Task: estimate the HSE06 result for a Si dangling bond (backed by three Si) with added Cl near the interface of nitrided SiO2 on Si(001) (1.4 Å into the Si from interface 1) (remark: one site in one model; the site was built around H, so may be tight; a lower structure may be missing; not checked against measurements).
Answer: E(products) − E(reactants) for passivation by atom exchange with molecular Cl2, with εF at silicon midgap -2.48 eV and energy change on passivation by HCl, giving off 1/2 H2, with the Fermi level at the centre of the silicon band gap (negative if energy is released) -1.50 eV